- α-Ga₂O₃ (R-3c) doped with Si on 1.56% of the Ga sites (6.5×10²⁰ cm⁻³), periodically doped with neutral impurities, r2SCAN cell parameters from before doping, excluding SOC: r2SCAN (remark: not checked against measurements) number of delocalised electrons contributed per dopant 1
- Ge-substituted BP (F-43m, B-site dopant fraction 6.25%, dopant concentration 2.7×10²¹ cm⁻³), periodically doped with neutral impurities, r2SCAN cell parameters from before doping, excluding SOC: TASK on r2SCAN geometries (remark: not checked against measurements) number of delocalised electrons contributed per dopant 1